First-principles data

With WC, we obtain for MgCdZn2O4 [Pm, monoclinic] (+3.6% uniaxial strain parallel to [010]) a theoretical direct band gap of 0.639 eV.
Calculations on Na3AsSe3 [R3c] with SevenNet-l3i5+D3(BJ) (machine-learned potential) yield a compression modulus of 25 GPa.
With GGA-PBE, we obtain for LaPtSi [I41md] a density of states N(E) averaged over approximately E_F ± 0.2 eV of 0.668 states/eV per atom.
With GGA-PBEsol, we obtain for HfWN2 [P-6m2] (+2.25% shear strain between [0001] and [11-20]) a density of states N(E) averaged over approximately E_F ± 0.2 eV of 0.331 states/eV per atom, a mean Fermi speed of 2.762 10⁵ m/s, an E_strained − E_unstrained of 2.840 meV atom⁻¹ and a shear stress component of 3.769 GPa.
Calculations on SrTi2ZrO6 [P4/mmm, tetragonal] with r²SCAN yield an atomic volume of 12 Å3/atom.
With SevenNet-l3i5 (machine-learned potential), we obtain for KCaZrNbO6 [F-43m, cubic] an atomic volume of 14 Å3/atom.
With PBE+D3(BJ), we obtain for Zn3SeTe2 [P3m1, trigonal] a direction-averaged hole mass m_h (harmonic mean) of 0.192 m₀, a VRH shear modulus G of 23.82 GPa, a Hill-averaged Young's modulus of 62.12 GPa, an elastic constant C11 of 90.38 GPa and an elastic constant C12 of 36.49 GPa.
With GGA-PBEsol, we obtain for TiCoCuAl [P4mm, tetragonal] a compression modulus of 160 GPa.
Calculations on WMoO6 [Fm-3m, cubic] with GGA-PBEsol yield a cell length a of 7.595 Å, a volumetric mass density of 5.697 g/cc and an avg. NN distance r_NN of 1.894 Å.
With GGA-PBEsol, we obtain for CaZn2P2 [P-3m1, trigonal] (+3% biaxial (10-10) strain at constant perpendicular cell length) an avg. NN distance r_NN of 2.527 Å, a shortest P nearest-neighbour distance of 2.422 Å and a d_max from P to its first coordination shell of 2.544 Å.
With r²SCAN, we obtain for InBi [R-3m] a density of states N(E) averaged over approximately E_F ± 0.2 eV of 0.533 states/eV per atom.
Calculations on Ba2Sn2Se3Te3 [P-6m2, hexagonal] with GGA-PBE yield a volumetric mass density of 5.629 g/cc, an avg. NN distance r_NN of 3.027 Å, a cell length a of 7.375 Å, a c of 7.088 Å and a mean distance d_avg of the 8 nearest atoms from the Sn site of 3.062 Å.
With GGA-PBEsol, we obtain for Ti2NbVN4 [C2/m, monoclinic] ((001) biaxial strain, ε = +2.4%) a cell length a of 10.16 Å, a unit-cell parameter b of 3.059 Å, a c of 5.084 Å, a volumetric mass density of 6.305 g/cc, an avg. NN distance r_NN of 2.068 Å and a shortest Ti nearest-neighbour distance of 2.026 Å.
With GGA-PBE, we obtain for CdHg4S5 [I-4m2, tetragonal] (+3% uniaxial strain parallel to [110]) an E_strained − E_unstrained of 1.824 meV atom⁻¹ and an axial stress under uniaxial loading (tensile positive) of 0.788 GPa.
Calculations on ZrNbTi2O8 [C222, orthorhombic] (+2.4% biaxial (010) strain at constant perpendicular cell length) with LDA yield a net spin moment of 0.0 μB/atom.
Calculations on BaSc2Si2 [P4mm, tetragonal] with MS2 (remark: doubtful: it includes the strain energy of another functional's geometry) yield an enthalpy of formation of -0.4 eV/atom.